Simulation summary

PBE+D3 run on simple cubic Si finished: computed energy band gap = 0.00 eV [experiment: Si (cubic, Fd-3m): band gap = 1.12 eV (298 K)]
rev-vdW-DF2 run on alpha-SnS, (100)-plane biaxial strain: +3% finished: d_max from Sn to its first coordination shell = 2.710 angstrom, strain along the (100) plane normal = -1.668 %
r²SCAN run on tetragonal CdZnSe2 in No. 115 finished: m_e* = 0.11 m0
LCBOP (force field) run on C, two-dimensional crystal, uniaxially strained in-plane by +2%, normal to a shortest lattice vector (remark: without LO-TO splitting) finished: highest-frequency Γ mode without LO–TO splitting = 1491 cm-1